First-principles data

Within G₀W₀@r²SCAN (with r²SCAN's spin-orbit coupling added), cadmium germanium diphosphide chalcopyrite is found to have a calculated least direct gap by G0W0 with spin-orbit coupling of 1.65 eV and a calculated excess of the least direct gap over the band gap by G0W0 with spin-orbit coupling of 0.00 eV.

Within G₀W₀@r²SCAN (with r²SCAN's spin-orbit coupling added), Au2SbS2 (C2/m) is found to have a calculated least direct gap by G0W0 with spin-orbit coupling of 1.78 eV and a calculated excess of the least direct gap over the band gap by G0W0 with spin-orbit coupling of 0.54 eV.

Within G₀W₀@r²SCAN (with r²SCAN's spin-orbit coupling added), Te₁₇Se₁₂ (P1) is found to have a calculated least direct gap by G0W0 with spin-orbit coupling of 1.01 eV and a calculated excess of the least direct gap over the band gap by G0W0 with spin-orbit coupling of 0.05 eV.

Within G₀W₀@r²SCAN (with r²SCAN's spin-orbit coupling added), ordered MgSe₀.₇₅S₀.₂₅ (R3m) is found to have a calculated least direct gap by G0W0 with spin-orbit coupling of 4.57 eV and a calculated excess of the least direct gap over the band gap by G0W0 with spin-orbit coupling of 0.00 eV.

BaP₃ (C2/m) was studied in G₀W₀@r²SCAN (with r²SCAN's spin-orbit coupling added), where its calculated least direct gap by G0W0 with spin-orbit coupling equals 1.50 eV and its calculated excess of the least direct gap over the band gap by G0W0 with spin-orbit coupling equals 0.14 eV.

chalcopyrite magnesium silicon arsenide was studied in G₀W₀@r²SCAN (with r²SCAN's spin-orbit coupling added), where its calculated least direct gap by G0W0 with spin-orbit coupling equals 2.07 eV and its calculated excess of the least direct gap over the band gap by G0W0 with spin-orbit coupling equals 0.00 eV.

Ga₃SiCN₃ (Pmn2₁) was studied in G₀W₀@r²SCAN (with r²SCAN's spin-orbit coupling added), where its calculated least direct gap by G0W0 with spin-orbit coupling equals 3.79 eV and its calculated excess of the least direct gap over the band gap by G0W0 with spin-orbit coupling equals 0.00 eV.

C6O2F4 (P21/c) was studied in G₀W₀@r²SCAN, where its calculated least direct gap by G0W0 with spin-orbit coupling equals 4.38 eV and its calculated excess of the least direct gap over the band gap by G0W0 with spin-orbit coupling equals 0.01 eV.

Bi2Ge3O9 (P63/m) was studied in G₀W₀@r²SCAN (with r²SCAN's spin-orbit coupling added), where its calculated least direct gap by G0W0 with spin-orbit coupling equals 5.20 eV and its calculated excess of the least direct gap over the band gap by G0W0 with spin-orbit coupling equals 0.00 eV.

Within G₀W₀@r²SCAN, rock-salt magnesium monosulfide is found to have a calculated least direct gap by G0W0 with spin-orbit coupling of 5.72 eV and a calculated excess of the least direct gap over the band gap by G0W0 with spin-orbit coupling of 0.94 eV.

ordered InTe₀.₅Se₀.₅ (P-6m2) was studied in G₀W₀@r²SCAN (with r²SCAN's spin-orbit coupling added), where its calculated least direct gap by G0W0 with spin-orbit coupling equals 0.80 eV and its calculated excess of the least direct gap over the band gap by G0W0 with spin-orbit coupling equals 0.00 eV.

cadmium diarsenide (Pna2₁) was studied in G₀W₀@r²SCAN (with r²SCAN's spin-orbit coupling added), where its calculated least direct gap by G0W0 with spin-orbit coupling equals 1.67 eV and its calculated excess of the least direct gap over the band gap by G0W0 with spin-orbit coupling equals 0.02 eV.

Within G₀W₀@r²SCAN (with r²SCAN's spin-orbit coupling added), Lu₂PdO₄ (Cmce) is found to have a calculated least direct gap by G0W0 with spin-orbit coupling of 1.98 eV and a calculated excess of the least direct gap over the band gap by G0W0 with spin-orbit coupling of 0.03 eV.

olivine magnesium orthogermanate was studied in G₀W₀@r²SCAN (with r²SCAN's spin-orbit coupling added), where its calculated least direct gap by G0W0 with spin-orbit coupling equals 6.82 eV and its calculated excess of the least direct gap over the band gap by G0W0 with spin-orbit coupling equals 0.00 eV.

Within G₀W₀@r²SCAN (with r²SCAN's spin-orbit coupling added), Bi₂O₂(TeO₃) (Aem2) is found to have a calculated least direct gap by G0W0 with spin-orbit coupling of 3.53 eV and a calculated excess of the least direct gap over the band gap by G0W0 with spin-orbit coupling of 0.00 eV.

Cd4GeSe6 (Cc) was studied in G₀W₀@r²SCAN (with r²SCAN's spin-orbit coupling added), where its calculated least direct gap by G0W0 with spin-orbit coupling equals 1.87 eV and its calculated excess of the least direct gap over the band gap by G0W0 with spin-orbit coupling equals 0.00 eV.

Within G₀W₀@r²SCAN (with r²SCAN's spin-orbit coupling added), ordered Mg₀.₂₅Cd₀.₇₅S (Pmn2₁) is found to have a calculated least direct gap by G0W0 with spin-orbit coupling of 3.17 eV and a calculated excess of the least direct gap over the band gap by G0W0 with spin-orbit coupling of 0.00 eV.

Within G₀W₀@r²SCAN (with r²SCAN's spin-orbit coupling added), ordered CdTe₀.₂₅Se₀.₂₅S₀.₅ (I-42m) is found to have a calculated least direct gap by G0W0 with spin-orbit coupling of 1.68 eV and a calculated excess of the least direct gap over the band gap by G0W0 with spin-orbit coupling of 0.00 eV.

Ca₆SnO₈ (Fm-3m) was studied in G₀W₀@r²SCAN (with r²SCAN's spin-orbit coupling added), where its calculated least direct gap by G0W0 with spin-orbit coupling equals 5.68 eV and its calculated excess of the least direct gap over the band gap by G0W0 with spin-orbit coupling equals 0.00 eV.

Sr₆HfO₈ (Fm-3m) was studied in G₀W₀@r²SCAN (with r²SCAN's spin-orbit coupling added), where its calculated least direct gap by G0W0 with spin-orbit coupling equals 5.77 eV and its calculated excess of the least direct gap over the band gap by G0W0 with spin-orbit coupling equals 0.00 eV.

Within G₀W₀@r²SCAN (with r²SCAN's spin-orbit coupling added), SnNb2(CP3O12)(PO4)3 (R3) is found to have a calculated least direct gap by G0W0 with spin-orbit coupling of 5.18 eV and a calculated excess of the least direct gap over the band gap by G0W0 with spin-orbit coupling of 0.03 eV.

Within G₀W₀@r²SCAN (with r²SCAN's spin-orbit coupling added), GaAlAsP (R3m) is found to have a calculated least direct gap by G0W0 with spin-orbit coupling of 2.28 eV and a calculated excess of the least direct gap over the band gap by G0W0 with spin-orbit coupling of 0.00 eV.

RhSnS (Pbca) was studied in G₀W₀@r²SCAN (with r²SCAN's spin-orbit coupling added), where its calculated least direct gap by G0W0 with spin-orbit coupling equals 0.95 eV and its calculated excess of the least direct gap over the band gap by G0W0 with spin-orbit coupling equals 0.07 eV.

K2NiF4-type distrontium titanate was studied in G₀W₀@r²SCAN (with r²SCAN's spin-orbit coupling added), where its calculated least direct gap by G0W0 with spin-orbit coupling equals 4.29 eV and its calculated excess of the least direct gap over the band gap by G0W0 with spin-orbit coupling equals 0.28 eV.

Within G₀W₀@r²SCAN (with r²SCAN's spin-orbit coupling added), AgMg₂GaTe₄ (I-42m) is found to have a calculated least direct gap by G0W0 with spin-orbit coupling of 2.37 eV and a calculated excess of the least direct gap over the band gap by G0W0 with spin-orbit coupling of 0.00 eV.

Within G₀W₀@r²SCAN (with r²SCAN's spin-orbit coupling added), ordered Cd₀.₂Zn₀.₈Se (R3m) is found to have a calculated least direct gap by G0W0 with spin-orbit coupling of 2.10 eV and a calculated excess of the least direct gap over the band gap by G0W0 with spin-orbit coupling of 0.00 eV.

Within G₀W₀@r²SCAN (with r²SCAN's spin-orbit coupling added), MoO3-II (P21/m) is found to have a calculated least direct gap by G0W0 with spin-orbit coupling of 4.61 eV and a calculated excess of the least direct gap over the band gap by G0W0 with spin-orbit coupling of 0.94 eV.

Mg3In2Se6 (R-3m) was studied in G₀W₀@r²SCAN (with r²SCAN's spin-orbit coupling added), where its calculated least direct gap by G0W0 with spin-orbit coupling equals 1.95 eV and its calculated excess of the least direct gap over the band gap by G0W0 with spin-orbit coupling equals 0.00 eV.

Within G₀W₀@r²SCAN (with r²SCAN's spin-orbit coupling added), lanthanum calcium oxoborate (Cm) is found to have a calculated least direct gap by G0W0 with spin-orbit coupling of 7.19 eV and a calculated excess of the least direct gap over the band gap by G0W0 with spin-orbit coupling of 0.00 eV.

Within G₀W₀@r²SCAN (with r²SCAN's spin-orbit coupling added), ordered ZnTe₀.₂S₀.₈ (R3m) is found to have a calculated least direct gap by G0W0 with spin-orbit coupling of 1.28 eV and a calculated excess of the least direct gap over the band gap by G0W0 with spin-orbit coupling of 0.00 eV.

Within G₀W₀@r²SCAN (with r²SCAN's spin-orbit coupling added), GeAs₂Te₄ (R-3m) is found to have a calculated least direct gap by G0W0 with spin-orbit coupling of 0.42 eV and a calculated excess of the least direct gap over the band gap by G0W0 with spin-orbit coupling of 0.14 eV.

Sr₃B₂S₆ (C2/c) was studied in G₀W₀@r²SCAN (with r²SCAN's spin-orbit coupling added), where its calculated least direct gap by G0W0 with spin-orbit coupling equals 4.17 eV and its calculated excess of the least direct gap over the band gap by G0W0 with spin-orbit coupling equals 0.02 eV.